YZrCu4Si4 (P4/mmm), iron at the copper position, 12.5% Fe doping / r2SCAN meta-GGA (remark: doubtful) / net spin moment of the cell 1.895 μB
3R graphite (carbon), substitutional lithium, site fraction 1/64 / r2SCAN meta-GGA (remark: doubtful: the cell's symmetry or starting geometry may have kept it from a lower structure) / net spin moment of the cell 3 μB / largest spin moment on one atom 0.379 μB
molybdenum dichloride dioxide (Cc), neutral molybdenum self-interstitial, 30 atoms/cell / r²SCAN+rVV10 / net spin moment of the cell 2 μB
C40 chromium disilicide (P6_222), bromine at the silicon position, site fraction 1/18 / PBEsol+U (remark: doubtful: the moment doesn't fit the electron count, so bands are partly filled on this k-mesh) / net spin moment of the cell 14.24 μB / largest spin moment on one atom 2.194 μB
CsTaP2O8 (C2/m), neutral phosphorus self-interstitial, 48 atoms/cell / mBEEF / net spin moment of the cell 1 μB / largest spin moment on one atom 0.229 μB
BeAl2SiN4 (I-42m), cadmium at the aluminum position, site fraction 1/16 / TASK / net spin moment of the cell 0.995 μB / largest spin moment on one atom 0.127 μB
Cd4AsSe2I (I-42m), neutral vacant iodine site, 32 atoms/cell / r²SCAN+D3(BJ)-ATM (remark: doubtful) / net spin moment of the cell 0.111 μB / largest spin moment on one atom 0.004 μB
Mg3Cd2Zn3O8 (Pm), neutral vacant magnesium site (site 3 of 3), 32 atoms/cell / DFT (PBEsol) / net spin moment of the cell 2 μB / largest spin moment on one atom 0.405 μB
Mn4AlSnC2 (P-6m2), neutral Al vacancy, 32-atom cell / HISS (remark: not the ground state; doubtful) / net spin moment of the cell 51.68 μB
K4Na2AsBi (P-6m2), selenium at the arsenic position, site fraction 1/4 / SOGGA (remark: doubtful) / net spin moment of the cell 0.245 μB / largest spin moment on one atom 0.005 μB
CaAl2O4 (P21/m), Re substituting for Al (site 1 of 2), 1 in 8 / DFT-LDA / net spin moment of the cell 2 μB / largest spin moment on one atom 1.430 μB
MgMn2P2O8F2 (P1), neutral vacant fluorine site (next to 1 Mg and 1 Mn), 30 atoms/cell / r2SCAN meta-GGA / net spin moment of the cell 17 μB / largest spin moment on one atom 4.112 μB
Fr2LiAlF6 (P-3m1), neutral fluorine self-interstitial, 30 atoms/cell / DFT (PBEsol) / net spin moment of the cell 1 μB / largest spin moment on one atom 0.521 μB
tetragonal perovskite strontium hafnate, iridium at the strontium position, site fraction 1/6 / vdW-DF-C09 / net spin moment of the cell 3 μB / largest spin moment on one atom 2.256 μB
Y6CoI10 (P-1), neutral lithium interstitial defect, 34 atoms/cell / r²SCAN+rVV10 / net spin moment of the cell 1 μB / largest spin moment on one atom 0.483 μB
Ra2ZrSnO6 (Fm-3m), neutral Zr vacancy, 40-atom cell / r2SCAN meta-GGA / net spin moment of the cell 4 μB / largest spin moment on one atom 0.350 μB
tavorite-type LiCoSO4F, bismuth at the cobalt position (site 1 of 2), site fraction 1/4 / r2SCAN meta-GGA / net spin moment of the cell 8 μB / largest spin moment on one atom 2.456 μB
K2NaAlP2 (Ibam), strontium at the potassium position, site fraction 1/8 / DFT (PBEsol) (remark: doubtful: the moment doesn't fit the electron count, so bands are partly filled on this k-mesh) / net spin moment of the cell 0.777 μB / largest spin moment on one atom 0.064 μB
SrAl2As2 (R-3m), germanium at the aluminum position, site fraction 1/14 / r²SCAN+D3(BJ) / net spin moment of the cell 1 μB / largest spin moment on one atom 0.135 μB
delafossite copper gallium oxide (R-3m), sodium at the gallium position, 25% Na doping / r²SCAN+D4 / net spin moment of the cell 2 μB / largest spin moment on one atom 0.339 μB
CsVF3 (Pm-3m), neutral vacant cesium site, 40 atoms/cell / r²SCAN+D3(BJ) (remark: doubtful) / net spin moment of the cell 0.000 μB / largest spin moment on one atom 2.361 μB
1T-chromium ditelluride (P-3m1), neutral hydrogen interstitial defect, 27 atoms/cell / DFT-LDA (remark: doubtful) / net spin moment of the cell 22.14 μB
Li2O (Fm-3m), Ir substituting for Li, 1 in 32 / HSE06 hybrid DFT / net spin moment of the cell 2 μB / largest spin moment on one atom 1.463 μB
MgVF6 (R-3), chlorine at the fluorine position, site fraction 1/24 / HISS / net spin moment of the cell 4 μB / largest spin moment on one atom 0.833 μB